LiNi3C (Pm-3m, cubic) / PBEsol / frequency of the lowest Γ-point optical mode (negative values denote imaginary frequencies) 138.0 1/cm